First-principles data

- tetragonal Ti2CN (space group I41/amd, No. 141), vacancy-mediated silicon diffusion on the titanium sublattice, an ordered alloy: RPBE on r2SCAN geometries (remark: the same calculation in r2SCAN missed its lab check) Q at fixed vacancy concentration 3.36 eV